{"compound": "NH2/NH-terminated amorphous Si3N4 (4.3 NH2/nm², 4.3 NH/nm²)", "system": "reaction NH2* + MeSO3H → O3SMe* + NH3 (MeSO3H = methanesulfonic acid), A = 1.16 nm², P = 10 Pa", "method": "transition-state theory on HSE06-D3(BJ)//r²SCAN+rVV10", "remark": "not checked against measurements; its edge-sharing tetrahedra may be unusually reactive; one patch of a glass that a learned potential made; the slab has a lower form", "E_a for desorption of the gaseous product (Arrhenius, 250 °C) [eV]": 0.24, "log10 k_des (k_des in s⁻¹) for the gaseous product at 250 °C": 12.2}